First-principles data

Formula  Theory  Remark  Reaction energy (each species adsorbed separately) [eV]
surface reaction C2H4_ads → CH2CH_ads + H_ads on single-crystal Ru(10-15)  rev-vdW-DF2  not checked against measurements  -0.07
surface reaction CFO_ads → CO_ads + F_ads on single-crystal Rh(211)  r2SCAN+rVV10//rev-vdW-DF2  not checked against measurements; the slab's lower magnetic state isn't used  -1.25